Computed values

Task: estimate the r2SCAN ΔSCF on r2SCAN+rVV10 geometries result for a surface Zr atom (bonded to 6 O, and to I of the adsorbate; 1.3 Å below the adsorbate-free surface's top heavy atom) beside reacted HI (split into I (on Zr) and H (on O)) on clean (-111) face of ZrO2 in the monoclinic phase (θ = 0.75 nm⁻²) (remark: its lab check passed, but had no case like this; its calibration, in a metal, may not carry over; other products may be lower; less sure for a transition metal in a compound).
Answer: core-level Zr 3d5/2 binding energy (from the vacuum level of the adsorbate-free surface, calibrated to one measured line) 186.68 eV

Q: What does PBEsol ΔSCF on r2SCAN+rVV10 geometries give for a Zr atom (in C6H18N3Zr; bonded to 3 N, and to O of the surface) of the adsorbed product of the step O-H* + Zr(NMe2)4 → O-Zr(NMe2)3* + HNMe2 on Ge(100)-(2×1) slab with one OH at the same end of every dimer in a row and one H at the opposite end (θ = 0.78 nm⁻²) (remark: its lab check passed, but had no case like this; its calibration, in a metal, may not carry over; the product may have lower forms; less sure for a transition metal in a compound)?
A: The core-level Zr 3d5/2 binding energy (from the vacuum level of the adsorbate-free surface, calibrated to one measured line) is 184.77 eV.

Q: What does PBEsol ΔSCF on r2SCAN+rVV10 geometries give for a Zr atom (bonded to 4 N, and to Cu of the surface) of intact adsorbed Zr(NMe2)4 on clean Cu(111) surface (θ = 0.67 nm⁻²) (remark: its lab check passed, but had no case like this; its calibration, in a metal, may not carry over; less sure for a transition metal in a compound)?
A: The core-level Zr 3d5/2 binding energy (from the Fermi level, calibrated to one measured line) is 180.10 eV.

Task: estimate the HSE06 ΔSCF on r2SCAN+rVV10 geometries result for a Zr atom (in C11H24N3Zr; bonded to 3 N and 5 C, and to O of the surface) of reacted ZrCp(NMe2)3 (turned into C11H24N3Zr (with H from the slab, on O)) on hydroxylated anatase TiO2(001) slab with 4.7 terminally bound OH per nm² of surface (θ = 0.78 nm⁻²) (remark: its lab check passed, but had no case like this; the real surface's full reconstruction is left out; its calibration, in a metal, may not carry over; other products may be lower; less sure for a transition metal in a compound).
Answer: core-level Zr 3d5/2 binding energy (from the vacuum level of the adsorbate-free surface, calibrated to one measured line) 185.87 eV